| Formula | System | Method | Remark | Result |
|---|---|---|---|---|
| (111) surface of TiN with a full oxygen overlayer where the next nitrogen layer would lie and hydrogen on every third oxygen atom | N atom (in H5N2, which has no bond to the surface; bonded to 2 H and N; donating an H bond to O) of reacted N2H4 (turned into H5N2 (with H from the slab, with no bond to the surface)), adsorption density 1.08 nm⁻² | r²SCAN on r²SCAN+rVV10 geometries | an idealized termination; other products may be lower | net Bader charge of the nitrogen atom in the ground state -0.79 e |
| InGaZnO4 (R3m) with Hf on 25% of the Ga sites (3.1×10²¹ cm⁻³) | crystal with Ga and Zn in separate layers, periodic array of neutral dopants, at the undoped r2SCAN lattice, no spin-orbit coupling | TASK on r²SCAN geometries | the same calculation in HSE06 missed its lab check | conduction-electron optical mass m_opt 0.633 m_0; bare plasma frequency ωp 2.58 eV |
| dissociation of adsorbed HCl into Cl and H adatoms on Si-terminated PtSi(011) (lattice constants b < a < c) | - | harmonic transition-state theory on rev-vdW-DF2 | this method missed its lab check on barriers | log10 k_fwd (s⁻¹) at 200 °C 10.7; log10 k_fwd (s⁻¹) at 300 °C 10.9; log10 k_fwd (s⁻¹) at 400 °C 11.0; log10 of the reverse reaction rate per site in s⁻¹ at unit coverages and 300 °C -4.6; log10 of the reactive uptake coefficient per gas-surface collision at T = 300 °C -1.2 |
| reaction Rh(cyclo[CCH2CH2CHCHCH2CH2CH])(acac)* → Rh(acac)* + cyclo[CCH2CH2CHCHCH2CH2CH]* on Rh(211) | acac: acetylacetonate | rev-vdW-DF2 | the barrier may be far too high, as the path may not begin at the reactant's lowest pose; DFT didn't follow the whole path | transition-state Rh–C bond length for the bond being broken 2.50 Å; ν‡ (magnitude of the imaginary frequency, fixed slab) 145 cm-1; net Bader charge of the adsorbate at the transition state -0.48 e; ΔE_ZPE‡ for the forward reaction 0.04 eV |